[HSE06] HfGa5 in Cmmm, on the lattice of HfAl5: electronic DOS in a window of about ±0.2 eV centered on the Fermi energy = 0.359 states/eV per atom
[r2SCAN] rhombohedral KBiSTe in R3m: electron band mass = 0.20 m_0
[r2SCAN] orthorhombic ordered ZrTaSi0.75Ge0.25 in Amm2: formation energy = -0.76 eV per atom
[PET-OMat-S (machine-learned potential)] GaAl2Bi3 in Pmn21: mean atomic volume = 33.7 Å3/atom
[r2SCAN] AlRu in P21/m, on the lattice of AlCu: mean NN distance = 2.494 Å, mean Ru-site bond distance (CN = 11) = 2.700 Å
[PET-OMat-S (machine-learned potential)] orthorhombic ordered Hf0.75Ti0.25C in Pmmm: frequency of the lowest Γ-point optical mode (negative values denote imaginary frequencies) = 133.9 cm⁻¹
[PBEsol] orthorhombic InGa2N2As in Imm2, +1.5% biaxial strain in (001), no Poisson relaxation: frequency of the lowest Γ-point optical mode (negative values denote imaginary frequencies) = 66.55 cm⁻¹
[PBEsol] orthorhombic ordered Cd0.25Hg0.75Se0.5Te0.5 in Cmm2: bulk modulus B0 = 46 GPa
[LDA] rhombohedral SbAsP6 in R3: VRH shear modulus G = 18.43 GPa, polycrystalline Young's modulus (Hill) = 48.48 GPa, elastic stiffness constant C11 = 75.44 GPa, elastic stiffness constant C12 = 38.46 GPa, elastic stiffness constant C13 = 32.05 GPa, elastic stiffness constant C33 = 49.52 GPa
[r2SCAN] monoclinic BaAs3 in C2/m: mean atomic volume = 28.1 Å3/atom
[PBEsol] Sc3Tl2InSe6 in C2/m: formation energy = -1.23 eV per atom
[r2SCAN] cubic Rh2ZnAl in Fm-3m, +2% axial strain in the [001] direction: electronic DOS in a window of about ±0.2 eV centered on the Fermi energy = 0.268 states/eV per atom, avg. Fermi velocity vF = 8.058 10⁵ m/s, elastic strain energy = 3.656 meV atom⁻¹, stress along the uniaxial loading direction (positive for tension) = 4.370 GPa
[RPA@r2SCAN] cubic VRhGe in F-43m: formation energy = -0.43 eV per atom
[BEEF-vdW] rhombohedral HfInSeS in R3m: electronic DOS in a window of about ±0.2 eV centered on the Fermi energy = 0.475 states/eV per atom, avg. Fermi velocity vF = 4.928 10⁵ m/s
[r2SCAN] tetragonal Pb2TiSnO6 in P4mm: formation energy = -2.04 eV per atom
[PET-OMat-S (machine-learned potential)] monoclinic YInCu2Te4 in P2/m: frequency of the lowest Γ-point optical mode (negative values denote imaginary frequencies) = 34.84 cm⁻¹
[BEEF-vdW] Mg2SSe in R-3m, -3% biaxial strain in the (0001) plane: mean atomic volume = 18.6 Å3/atom
[PET-MAD-S 1.6 (machine-learned potential)] rhombohedral VAl in R-3m: ΔE relative to Cmmm = 145.7 meV atom⁻¹
[Stillinger-Weber (force field)] tetragonal ordered Hg0.5Zn0.5S in I-42d, P = 4.5 GPa: mean atomic volume = 21.2 Å3/atom
[r2SCAN] SrLuCo4Ge4 in Cmmm: average distance between Sr and its 16 nearest neighbours = 3.175 Å
[HSE12s+SOC] SrYAl4 in F-43m (remark: without LO-TO splitting): ω_max(Γ) = 344 cm⁻¹
[PBEsol] TaCo5 in Cmmm: mean atomic volume = 11.3 Å3/atom
[PBEsol] tetragonal Lu8Si5C in I-4, constrained to the Sc8Si5C lattice: frequency of the lowest Γ-point optical mode (negative values denote imaginary frequencies) = 58.55 cm⁻¹
[MACE-MPA-0+D3(BJ) (machine-learned potential)] orthorhombic Cu2CdSiTe2S2 in Fmm2: formation energy = -0.31 eV per atom
[optB88-vdW] rhombohedral ordered Zn0.25Hg0.75Te in R3m: mean atomic volume = 35.7 Å3/atom
[r2SCAN-L] B2 NiMn, -1.6% axial strain in the [110] direction: electronic DOS in a window of about ±0.2 eV centered on the Fermi energy = 0.572 states/eV per atom, avg. Fermi velocity vF = 3.825 10⁵ m/s, spin polarisation of the electronic states near the Fermi level = -49.20 %, maximum atom-resolved spin moment = 3.697 μB, elastic strain energy = -2.260 meV atom⁻¹, stress along the uniaxial loading direction (positive for tension) = 0.640 GPa
[PBEsol] orthorhombic Ti6Mn3TlSn2 in Cmmm: mean atomic volume = 15.9 Å3/atom
[r2SCAN] orthorhombic Ir2CoCuAl4 in C222 (remark: without LO-TO splitting): ω_max(Γ) = 499 cm⁻¹
[r2SCAN+rVV10+SOC] tetragonal La2Rh4NiPdB2 in I4/mmm, +1.5% axial strain in the [001] direction: electronic DOS in a window of about ±0.2 eV centered on the Fermi energy = 0.174 states/eV per atom, elastic strain energy = 2.289 meV atom⁻¹, stress along the uniaxial loading direction (positive for tension) = 3.205 GPa
[LAK] orthorhombic aluminium hydride in Immm (remark: doubtful: it includes the strain energy of another functional's geometry): formation energy = -0.06 eV per atom [measured: AlH3 (phase not stated): formation enthalpy -11.4 kJ/mol, or -0.0295 eV/atom (average value)]
[r2SCAN+D3(BJ)-ATM] monoclinic ordered Mg2Ta0.5Nb0.5N3 in C2: theoretical bandgap = 1.33 eV
[MACE-MPA-0 (machine-learned potential)] Ti3AgN2 in P63/mmc: formation energy = -1.23 eV per atom